CdI2-type VCl₂ (P3̄m1, no. 164) by r²SCAN+U+rVV10 => average QTAIM atomic volume of V 11.2 Å^3, average QTAIM atomic volume of Cl 26.7 Å^3
Pt9 Sb1 Zn2 (P4/mmm, no. 123) by r2SCAN meta-GGA => plasma energy 3.69 eV, rms Fermi velocity ⟨v_F²⟩^(1/2) 3.72 ×10⁵ m/s, ρ·λ 14.4 ×10⁻¹⁶ Ω m², smallest principal plasma frequency 2.70 eV, highest plasma frequency ωp in any direction 4.10 eV, electrical resistivity times electron mean free path (ρ·λ) for transport along the best axis 11.7 ×10⁻¹⁶ Ω m²